## a-InGaZnO4 (low density, 5.24 g/cc), Zn atom (neighbours O at 1.87, 1.89, 2.09 and 2.12 Å; nearest metal In at 2.93 Å; 2.89 Å from the defect) at interstitial H (charge +1; as a hydroxyl; nearest metals In at 2.8 Å, Zn at 2.9 Å, In at 3.0 Å, Zn at 3.0 Å and In at 3.1 Å)
DFT (r2SCAN) results
remark: not checked against measurements; a learned potential made the glass; includes a lasting rearrangement of the glass; without the cell's charged background, about 0.2 eV higher per unit of positive charge; with the core hole its sign may differ
Zn 1s binding energy shift in the initial-state approximation, relative to the Zn mean in the pristine film: 0.07 eV
initial-state Zn 1s core-level shift (CLS) from the same atom's binding energy in the pristine structure: 0.33 eV